Simulation summary

| Compound | System | Functional | Unit-cell parameter a [Å] | Crystallographic density D$_x$ [g cm⁻³] | Average nearest-neighbor distance [Å] | Shortest O–X distance (X in the first shell) [Å] | Distance from oxygen to the furthest atom in its first coordination sphere [Å] | Volume change [%] | measured |
|---|---|---|---|---|---|---|---|---|---|
| normal spinel magnesium orthostannate | at 10 gigapascals | DFT-PBEsol | 8.416 | 5.155 | 1.973 | 1.949 | 2.034 | -5.630 | Mg2SnO4 (Fd-3m) at ambient pressure: density = 4.74 g/cm³; Mg2SnO4 (spinel, Fd-3m) at ambient pressure: a = 8.639 Å |